Computed values

Q: What does r²SCAN+U give for wolframite-type MoNiO<sub>4</sub>?
A: The atomic volume is 11 A^3/atom.